HSE06 ΔSCF on r2SCAN geometries predicts that a Ga atom (with a share of the trapped electrons; neighbours O at 1.84, 1.89 and 1.92 Å; nearest metal In at 2.62 Å; 3.68 Å from the defect) at interstitial H (charge -1; as a hydroxyl; nearest metals Ga at 2.4 Å, Zn at 2.5 Å, In at 2.5 Å, Zn at 3.0 Å and In at 3.0 Å) in low-density non-crystalline InGaZnO₄ (mass density 4.75 g/cm³) (remark: not checked against measurements; a learned potential made the glass; it may ionize in a larger cell; metals trap two of the electrons, and in HSE06 such forms are almost never as stable as charge +1; without the cell's charged background, about 0.2 eV higher per unit of positive charge) has a Ga 2p BE shift vs. mean Ga BE of the defect-free film of -1.04 eV.